Calculated properties

* ZrMn6AlIn3Sn2 (P-6m2), spins alternating (0001) planes: r²SCAN total magnetic moment per atom 0.00 μB per atom